{"compound": "G-phase Zr6Co7Al16", "method": "DFT-r2SCAN", "bulk modulus B0 [GPa]": 138}
{"compound": "Ti3Fe8Pt", "space_group": "P3m1", "method": "DFT-r2SCAN", "rigidity modulus [GPa]": 78.7, "tensile modulus [GPa]": 202, "Poisson's ratio σ": 0.28, "density [g/cc]": 8.27, "B [GPa]": 154, "universal anisotropic index": 0.24}
{"compound": "Pd3Se4", "space_group": "Fd-3m", "method": "DFT-r2SCAN", "Pd 4d projected DOS at the Fermi level (states/eV per Pd atom)": 0.38, "Se 4p projected DOS at the Fermi level (states/eV per Se atom)": 0.45}
{"compound": "Rh5AuGa4", "space_group": "P4/mmm", "method": "DFT-r2SCAN", "wavelength of the reflectance dip [nm]": 610, "reflectance at the dip minimum [%]": 50}